The reaction Hf(OiPr)4 → Hf(OiPr)3* + OiPr* (Hf(OiPr)4 = tetraisopropoxohafnium) on amorphous HfO2 with 6.7 OH/nm² (10 Pa gas pressure, 2.39 nm² cell) was studied in transition-state theory on rev-vdW-DF2//r2SCAN+rVV10 (remark: this method missed its lab check on sticking probabilities; one patch of a glass that a learned potential made; other bonds change too; the saddle may be that of another motion; with estimated vibrations), where its log10(k/s⁻¹) from the adsorbed state at 250 °C equals -2.1.